With r2SCAN+rVV10, we obtain for R-3m Bi2GeTe4(0001) on P42/mnm GeO2(100) an ideal work of separation (W_sep) of 0.24 J m⁻², a minimum distance across the interface d_min of 3.16 Å and an interface dipole barrier of -0.67 eV.